CO-precovered (3.0 nm⁻²), Si-terminated Mo₃Si(110) with adsorbed SiHCl₃, cell cross-section 1.35 nm^2 by rev-vdW-DF2 => shortest H–Mo bond length between adsorbate and surface 2.04 Å, maximum Cl-Si bond length within the adsorbate 2.04 Å, adsorbate Si–H bond length 1.50 Å